Calculated properties

W3TiSe4Te4 in Pmm2 / PBE+D3(BJ) / ΔE$_f$ -0.4 eV atom⁻¹
beta-CSi, (110) in-plane biaxial strain of +3% / PBEsol0 / computed lowest direct bandgap 5.961 eV [expt.: unstrained CSi (cubic, F-43m): smallest direct gap 6.0 eV (300 K)]
C$_2$Cr$_4$GaSi in P-6m2 / DFT-PBEsol / mean density of states in a window of roughly ±0.2 eV centred on E$_F$ 0.871 states/eV per atom
MnMgSSe, sheet, on the lattice of MnFeSSe / DFT-r2SCAN / mean density of states in a window of roughly ±0.2 eV centred on E$_F$ 0.129 states/eV per atom / spin polarization ratio near the Fermi energy -6.16 % / maximum site-projected spin moment 3.928 Bohr magnetons